Calculated properties

HSE06 on r2SCAN geometries predicts that an O atom (bonded to 1 In, 1 Ga and 1 Zn; 3.35 Å from the defect) at an O vacancy (charge 0; the missing O was bonded to 2 In and 2 Zn; nearest metals In at 1.4 Å, Zn at 1.8 Å, In at 2.4 Å, Zn at 2.8 Å and In at 3.8 Å) in InGaZnO4 (amorphous) (remark: such values missed their lab check; a learned potential made the glass) has an electric quadrupole coupling constant C_Q of the O-17 nucleus of 4.63 MHz.